Calculated properties

Formula  Space group  Case  experiment  Theory  Result
BiSbSe2Te  -  nanosheet  -  PBEsol  unit-cell edge length a 4.130 angstrom; b 7.164 angstrom; ⟨dNN⟩ 2.862 angstrom; vertical distance between the top and bottom atoms 7.215 angstrom
H2SeO3  P1  under 6 GPa  H2SeO3 (P212121) at ambient pressure: density 3 g/cm³ (288 K)  r2SCAN+D3(BJ)  unit-cell edge length a 3.924 angstrom; b 5.005 angstrom; lattice parameter c 5.617 angstrom; theoretical density 4.004 g/cm^3; ⟨dNN⟩ 1.204 angstrom; distance from oxygen to the closest atom in its first coordination shell 0.994 angstrom
GeSi2O6  C222  -  -  LDA  unit-cell edge length a 5.082 angstrom; b 8.944 angstrom; lattice parameter c 5.618 angstrom; theoretical density 2.923 g/cm^3; ⟨dNN⟩ 1.612 angstrom
SnTi2Pb3O9  Cm  -  -  r2SCAN  unit-cell edge length a 9.978 angstrom; b 5.628 angstrom; lattice parameter c 6.944 angstrom; theoretical density 8.348 g/cm^3; ⟨dNN⟩ 2.032 angstrom; interaxial angle β in the conventional cell 91.21 degrees
Ni2Mn2Sc4Ge3  Cmcm  -  -  PBE  unit-cell edge length a 4.104 angstrom; b 9.835 angstrom; lattice parameter c 18.51 angstrom
NbTaK2O6  P4/mmm  +0.5% equibiaxial strain in (110)  -  PBEsol  unit-cell edge length a 3.991 angstrom; lattice parameter c 8.016 angstrom; theoretical density 5.826 g/cm^3; ⟨dNN⟩ 2.160 angstrom; distance from potassium to the closest atom in its first coordination shell 2.811 angstrom; longest K bond length in the first coordination shell 2.835 angstrom
ordered Hf0.5Ti0.5O2  I-4m2  [001] axis strained uniaxially by +1%  unstrained Hf0.5Ti0.5O2 (Pbcn): density 7.21 g/cm³  PBEsol  unit-cell edge length a 3.866 angstrom; lattice parameter c 10.13 angstrom; theoretical density 6.371 g/cm^3; ⟨dNN⟩ 1.980 angstrom; distance from titanium to the closest atom in its first coordination shell 1.972 angstrom; longest Ti bond length in the first coordination shell 1.977 angstrom
Hf5Zr2N7  C2/m  at 6 GPa  -  PBE  unit-cell edge length a 13.94 angstrom; b 3.189 angstrom; lattice parameter c 7.845 angstrom; theoretical density 12.05 g/cm^3; ⟨dNN⟩ 2.241 angstrom; distance from hafnium to the closest atom in its first coordination shell 2.219 angstrom
Na3PS2Se2  Fmm2  -  -  PBE  unit-cell edge length a 9.755 angstrom; b 10.63 angstrom; lattice parameter c 7.327 angstrom; theoretical density 2.814 g/cm^3; ⟨dNN⟩ 2.411 angstrom
CoCO3  R-3c  -1.5% uniaxial strain along [0001]  unstrained CoCO3 (R-3c): density 4 g/cm³; unstrained CoCO3 (calcite type (cobalticalcite), R-3c): a = 4.658, c = 14.958 Å (299 K, X-ray diffraction)  PBE  unit-cell edge length a 4.701 angstrom; lattice parameter c 14.83 angstrom; theoretical density 4.174 g/cm^3; ⟨dNN⟩ 1.460 angstrom; distance from carbon to the closest atom in its first coordination shell 1.295 angstrom; longest C bond length in the first coordination shell 1.295 angstrom
GaIn4P3Sb2  R3m  -  -  PBEsol  unit-cell edge length a 4.269 angstrom; lattice parameter c 52.90 angstrom; theoretical density 5.164 g/cm^3; ⟨dNN⟩ 2.576 angstrom
Lu4PdGe8  Pmm2  -  -  PBEsol  unit-cell edge length a 3.892 angstrom; b 3.969 angstrom; lattice parameter c 16.02 angstrom; theoretical density 9.309 g/cm^3; ⟨dNN⟩ 2.669 angstrom; distance from palladium to the closest atom in its first coordination shell 2.400 angstrom